With HSE06, we obtain for CaHNbO4 (space group P2_1) a calculated minimum direct band gap of 4.60 eV.
Calculations on KCe(BO3)(TeO3) (space group R3) with r²SCAN+rVV10 yield a mass per unit volume of 4.40 g cm⁻³, a signed distance to the hull of all other phases (positive above) of 113 meV per atom and an E_coh of 5.50 eV/atom.
With r²SCAN+rVV10, we obtain for the lithium copper antimonide Li2CuSb (space group F-43m) a formation energy from the elements of -0.47 eV/atom.
Calculations on LiTcGa2 intermetallic (space group I4/mmm) with r²SCAN yield a net spin moment of 0.00 μB per atom.